Computed values

Task: estimate the HISS result for F on O's site in amorphous In-Ga oxide (In:Ga = 1:2) (at an O site originally bonded to Ga at 1.87 Å, Ga at 1.88 Å, Ga at 2.04 Å, Fermi level at the conduction band minimum, against ½F2 and ½O2) (remark: a learned potential made the glass; not checked against measurements; one site in one model).
Answer: formation energy of the defect in the +1 charge state 0.19 eV and formation energy of the defect in the -1 charge state 0.94 eV

Q: What does r2SCAN+rVV10//rev-vdW-DF2 give for atomic H adsorbed on Al/Ni-terminated NiAl(110) precovered with 7.5 Al(CH3) per nm² (0.94 nm² cell) (remark: the same calculation in rev-vdW-DF2 missed its lab check on clean surfaces)?
A: The energy of formation from H$_{2}$(g) is -0.19 eV and the shift in adsorption energy vs. the clean surface (positive if weaker) is 0.26 eV.

Task: estimate the r2SCAN+rVV10//rev-vdW-DF2 result for CHCC adsorbed on the Si-terminated NiSi$_{2}$(111) surface (remark: the same calculation in rev-vdW-DF2 missed its lab check).
Answer: formation energy ΔE$_{f}$ with respect to gaseous CH$_{4}$ and H$_{2}$ 5.91 eV

Q: What does r2SCAN+rVV10//rev-vdW-DF2 give for Al(C2H5)Br adsorbed on Al-terminated γ-TiAl(110) (remark: the same calculation in rev-vdW-DF2 missed its lab check; the slab's lower magnetic state isn't used)?
A: The ΔE$_{form}$ (ref. Al(s), HBr(g), CH$_{4}$(g), H$_{2}$(g)) is -1.08 eV.